Relaxed structures from a DFT study of these cases:
- Sc in place of one Si atom in the top plane of the Ru/Si-terminated CsCl-type RuSi(110) surface
- Sc in place of one Si atom 2.1 Å below the Ru/Si-terminated CsCl-type RuSi(110) surface
- Sc in place of one Si atom 4.2 Å below the Ru/Si-terminated CsCl-type RuSi(110) surface

They can include metastable forms, forms that only their symmetry keeps from distorting, and reference structures, such as a clean host or a free molecule. Many lattices were held, and may come from another functional. Learned potentials proposed many of the starting structures, and made any amorphous part.

A slab (36 Ru, 1 Sc and 35 Si atoms), relaxed in rev-vdW-DF2 with the first 24 atoms held:
72
Lattice="8.7915 0 0 -2.9305 8.2887 0 0 0 23.9" pbc="T T F"
Ru 4.396 0 5.5
Si 1.954 0.691 5.5
Ru -0.488 1.381 5.5
Si 5.861 2.072 5.5
Ru 3.419 2.763 5.5
Si 0.977 3.454 5.5
Ru -1.465 4.144 5.5
Si 4.884 4.835 5.5
Ru 2.442 5.526 5.5
Si 0 6.216 5.5
Ru -2.442 6.907 5.5
Si 3.907 7.598 5.5
Si 0 0 7.572
Ru 6.349 0.691 7.572
Si 3.907 1.381 7.572
Ru 1.465 2.072 7.572
Si -0.977 2.763 7.572
Ru 5.373 3.454 7.572
Si 2.93 4.144 7.572
Ru 0.488 4.835 7.572
Si -1.954 5.526 7.572
Ru 4.396 6.216 7.572
Si 1.954 6.907 7.572
Ru -0.489 7.598 7.572
Ru 4.396 0 9.625
Si 1.951 0.689 9.647
Ru -0.475 1.385 9.622
Si 5.867 2.068 9.644
Ru 3.411 2.759 9.628
Si 0.976 3.448 9.648
Ru -1.465 4.144 9.616
Si 4.885 4.84 9.648
Ru 2.45 5.53 9.628
Si -0.007 6.221 9.645
Ru 6.336 6.904 9.622
Si 3.91 7.6 9.647
Si 0 0 11.745
Ru 6.372 0.695 11.676
Si 3.906 1.383 11.721
Ru 1.46 2.068 11.718
Si 7.813 2.759 11.73
Ru 5.371 3.455 11.67
Si 2.93 4.144 11.715
Ru 0.49 4.834 11.67
Si -1.952 5.529 11.73
Ru 4.401 6.22 11.718
Si 1.955 6.906 11.721
Ru -0.511 7.594 11.677
Ru 4.396 0 13.65
Ru 3.449 2.766 13.708
Ru -1.465 4.145 13.695
Ru 2.413 5.521 13.708
Ru 8.281 1.388 13.751
Si 5.854 2.074 13.819
Si 0.97 3.478 13.803
Si 4.891 4.81 13.802
Si 0.008 6.214 13.819
Ru -2.421 6.9 13.751
Si 1.938 0.685 13.903
Si 3.923 7.604 13.903
Ru 1.513 2.195 15.749
Ru 4.348 6.093 15.749
Ru 6.184 0.694 15.773
Ru 5.425 3.472 15.762
Ru 0.437 4.817 15.762
Ru -0.323 7.595 15.773
Si 3.857 1.495 15.939
Si 2.004 6.794 15.939
Si 7.8 2.696 15.972
Si 2.931 4.144 16.024
Si -1.938 5.593 15.972
Sc 0 0 16.236

A slab (36 Ru, 1 Sc and 35 Si atoms), relaxed in rev-vdW-DF2 with the first 24 atoms held:
72
Lattice="8.7915 0 0 -2.9305 8.2887 0 0 0 23.9" pbc="T T F"
Ru 4.396 0 5.5
Si 1.954 0.691 5.5
Ru -0.488 1.381 5.5
Si 5.861 2.072 5.5
Ru 3.419 2.763 5.5
Si 0.977 3.454 5.5
Ru -1.465 4.144 5.5
Si 4.884 4.835 5.5
Ru 2.442 5.526 5.5
Si 0 6.216 5.5
Ru -2.442 6.907 5.5
Si 3.907 7.598 5.5
Si 0 0 7.572
Ru 6.349 0.691 7.572
Si 3.907 1.381 7.572
Ru 1.465 2.072 7.572
Si -0.977 2.763 7.572
Ru 5.373 3.454 7.572
Si 2.93 4.144 7.572
Ru 0.488 4.835 7.572
Si -1.954 5.526 7.572
Ru 4.396 6.216 7.572
Si 1.954 6.907 7.572
Ru -0.489 7.598 7.572
Ru 4.393 0.002 9.623
Si 1.954 0.691 9.645
Ru -0.486 1.381 9.623
Si 5.858 2.067 9.65
Ru 3.422 2.763 9.629
Si 0.973 3.465 9.639
Ru 7.323 4.143 9.627
Si 4.884 4.835 9.648
Ru 2.445 5.528 9.627
Si 0.004 6.206 9.639
Ru 6.347 6.909 9.629
Si 3.91 7.604 9.649
Ru 1.449 2.114 11.646
Ru -0.473 7.556 11.646
Ru 6.349 0.691 11.676
Si 7.809 2.767 11.731
Ru 5.372 3.452 11.694
Si 2.927 4.155 11.73
Ru 0.488 4.835 11.698
Si -1.95 5.515 11.73
Ru 4.396 6.22 11.693
Si 1.959 6.902 11.731
Si 0.018 0.008 11.762
Si 3.889 1.372 11.762
Ru -1.46 4.144 13.741
Ru 2.437 5.525 13.741
Sc 1.953 0.69 13.849
Ru 8.207 1.395 13.756
Ru 3.468 2.836 13.755
Ru 6.3 6.833 13.754
Ru 1.561 8.274 13.757
Si 5.85 2.089 13.872
Si 0.984 3.421 13.869
Si 4.884 4.834 13.861
Si -0.007 6.248 13.869
Si 3.918 7.581 13.872
Ru 6.349 0.691 15.824
Ru 5.365 3.455 15.809
Ru 0.489 4.835 15.781
Ru 4.402 6.214 15.809
Si 0.033 0.011 15.923
Si 3.873 1.369 15.923
Ru 1.436 2.138 15.905
Ru -0.46 7.531 15.905
Si 7.792 2.786 15.981
Si 2.927 4.173 15.979
Si 6.84 5.496 15.98
Si 1.976 6.884 15.98

A slab (36 Ru, 1 Sc and 35 Si atoms), relaxed in rev-vdW-DF2 with the first 24 atoms held:
72
Lattice="8.7915 0 0 -2.9305 8.2887 0 0 0 23.9" pbc="T T F"
Ru 4.396 0 5.5
Si 1.954 0.691 5.5
Ru -0.488 1.381 5.5
Si 5.861 2.072 5.5
Ru 3.419 2.763 5.5
Si 0.977 3.454 5.5
Ru -1.465 4.144 5.5
Si 4.884 4.835 5.5
Ru 2.442 5.526 5.5
Si 0 6.216 5.5
Ru -2.442 6.907 5.5
Si 3.907 7.598 5.5
Si 0 0 7.572
Ru 6.349 0.691 7.572
Si 3.907 1.381 7.572
Ru 1.465 2.072 7.572
Si -0.977 2.763 7.572
Ru 5.373 3.454 7.572
Si 2.93 4.144 7.572
Ru 0.488 4.835 7.572
Si -1.954 5.526 7.572
Ru 4.396 6.216 7.572
Si 1.954 6.907 7.572
Ru -0.489 7.598 7.572
Ru 4.396 0 9.64
Ru -0.486 1.386 9.626
Ru 3.431 2.722 9.58
Ru -1.466 4.145 9.624
Ru 2.43 5.568 9.581
Ru 6.346 6.904 9.627
Si 1.954 0.682 9.652
Si 5.867 2.068 9.652
Si 0.991 3.461 9.677
Si 4.87 4.827 9.677
Si -0.006 6.221 9.652
Si 3.907 7.606 9.652
Ru 6.347 0.689 11.7
Si 3.9 1.404 11.746
Ru 1.416 2.006 11.725
Si -0.969 2.751 11.746
Ru 5.455 3.433 11.719
Ru 0.407 4.855 11.719
Si 6.831 5.536 11.746
Ru 4.445 6.282 11.725
Si 1.961 6.884 11.746
Ru -0.485 7.599 11.701
Si -2.93 8.288 11.742
Sc 2.931 4.144 11.758
Ru 1.467 8.288 13.722
Ru 8.285 1.373 13.76
Ru -1.464 4.142 13.767
Ru -2.423 6.911 13.76
Si 1.952 0.679 13.864
Si 5.867 2.067 13.867
Ru 3.439 2.699 13.854
Si 0.996 3.463 13.852
Si 4.866 4.823 13.852
Ru 2.423 5.587 13.854
Si -0.005 6.22 13.867
Si 3.91 7.608 13.864
Ru 6.331 0.682 15.804
Ru 1.434 2.064 15.799
Ru 5.385 3.463 15.81
Ru 0.477 4.824 15.81
Ru 4.429 6.223 15.799
Ru -0.468 7.605 15.803
Si 3.905 1.38 15.993
Si 7.805 2.758 15.963
Si 2.931 4.144 15.986
Si -1.943 5.529 15.964
Si 1.958 6.906 15.993
Si -2.929 8.288 15.971
